Simulation summary

a SbTe2(20-21) slab (space group P-3m1) was studied in r2SCAN+rVV10, where its specific surface energy equals 0.30 J m-2.
The (111) surface of Gd2Sn2O7 (space group Fd-3m) was studied in r²SCAN, where its specific surface energy equals 1.38 J m-2.
Within r²SCAN, an AlSiCN(120) slab (space group Pmn21) is found to have a specific surface energy of 2.59 J m-2.
Within r²SCAN, the (101) surface of IrCuB (space group Fdd2) is found to have a specific surface energy of 1.85 J m-2.
Within r²SCAN, a BeZn2O3(010) slab (space group Cmc21) is found to have a specific surface energy of 1.21 J m-2.
Within r²SCAN, a Sr4LaO10B3(130) slab (space group Cm) is found to have a specific surface energy of 0.89 J m-2.
a CuHf2Si4(170) slab (space group Cmcm) was studied in r2SCAN+rVV10, where its specific surface energy equals 2.00 J m-2.
a Ni2ErGe2(104) slab (space group I4/mmm) (no spin) was studied in r²SCAN, where its specific surface energy equals 1.33 J m-2.